First-principles data

compound	symmetry	system	functional	result
tetragonal BeFe₂	#140	(301) surface plane	r2SCAN	E_surf 2.7 J/m^2
rhombohedral Co₅FeGa₄	#166	wavelength: 633, thickness: 10	r2SCAN	b* color value (+ yellow, − blue) 7; chroma 9; solar-weighted absorptance of a planar surface 42 %; light transmittance τ_v of a layer of thickness 10 nm under daylight illumination 21 %; bandwidth of hyperbolic dispersion 0.04 eV; reflectance difference between polarizations at 633 nm 0 points